Calculated properties

| Crystal | Case | Theory | Mean length of its O-Hf bonds to the surface (before the kick) [Å] | Bader charge of the kicked O (before the kick) [e] | Mean Bader charge of the Hf bonded to it (before the kick) [e] |
|---|---|---|---|---|---|
| reconstructed bare monoclinic HfO₂(001) | recoil ejection of O from the surface, 1.06 nm² slab at 0 K, O launched along the outward normal from 2.13 Å below the top atom, 4 bonds to substrate Hf | r2SCAN | 2.24 | -1.36 | 2.58 |